ωB97M-V//r2SCAN+rVV10 predicts that SiMe3(OH) adsorbed on bare monoclinic ZrO2(-111) (coverage 0.75 per nm², reacted: split into SiC3H9O (on Zr) and H (on O), 1 O-H bond opened) (remark: not checked against measurements; other products may be lower) has an energy of reactive adsorption from the gas phase, negative for exothermic adsorption of -2.22 eV.
r2SCAN+rVV10 gives W(NtBu)2(NMe2)2 adsorbed on bare Ti(0001) (coverage 0.64 per nm², reacted: split into WC12H28N4 (on Ti) and 2 × H (on Ti), 2 C-H bonds opened) (remark: this method missed its lab check; the slab's magnetism is unchecked; the slab's magnetism is probably much exaggerated; other products may be lower) an energy of reactive adsorption from the gas phase, negative for exothermic adsorption of -7.82 eV.
ωB97M-V//r2SCAN+rVV10 predicts that Ta(NtBu)(NEt2)3 adsorbed on hydroxylated β-Ga2O3(010), with 5.8 terminal OH and 5.8 bridging OH per nm² (coverage 0.49 per nm², reacted: TaC16H40N4 (with H from the surface, on O)) (remark: not checked against measurements; other products may be lower) has an energy of reactive adsorption from the gas phase, negative for exothermic adsorption of -2.24 eV.
HSE06-D3//r2SCAN+rVV10 gives GaEt3 adsorbed on chlorinated rutile TiO2(110), with 2.6 terminal Cl and 2.6 bridging Cl per nm² (coverage 0.87 per nm², reacted: split into GaC4H10 (on Cl) and C2H5 (on O), 1 Ga-C bond opened) (remark: not checked against measurements; depends on the slab's thickness; other products may be lower) an energy of reactive adsorption from the gas phase, negative for exothermic adsorption of -1.43 eV.
rev-vdW-DF2//r2SCAN+rVV10 gives Zr(NMe2)4 adsorbed on GaN(0001), with OH on three in four of the top Ga atoms and H2O on the rest (coverage 0.95 per nm², reacted: ZrC8H26N4 (with H2 from the surface, on O)) (remark: not checked against measurements; the slab has an unscreened polarization field; the surface is metastable, as it has a lower form; other products may be lower) an energy of reactive adsorption from the gas phase, negative for exothermic adsorption of -2.78 eV.
HSE06-D3//r2SCAN+rVV10 gives TaCl5 adsorbed on bare bixbyite In2O3(111) (coverage 0.56 per nm², reacted: split into TaCl4 (on In and O) and Cl (on In), 1 Ta-Cl bond opened) (remark: not checked against measurements; other products may be lower) an energy of reactive adsorption from the gas phase, negative for exothermic adsorption of -4.18 eV.
ωB97M-V//r2SCAN+rVV10 predicts that GaMe3 adsorbed on bare Si(111), with adatoms and rest atoms (2×2) (coverage 0.65 per nm², reacted: split into GaC2H6 (on Si) and CH3 (on Si), 1 Ga-C bond opened) (remark: the same calculation in r2SCAN+rVV10 missed its lab check; other products may be lower) has an energy of reactive adsorption from the gas phase, negative for exothermic adsorption of -2.75 eV.
ωB97M-V//r2SCAN+rVV10 predicts that CF2 on the clean TiO2-terminated tetragonal SrTiO3(001) surface (coverage 0.83 per nm², reacted: split into CF (on O and Ti) and F (on Sr and Ti), 1 C-F bond opened) (remark: not checked against measurements; the real surface's reconstruction is left out; other products may be lower) has an energy of reactive adsorption from the gas phase, negative for exothermic adsorption of -3.48 eV.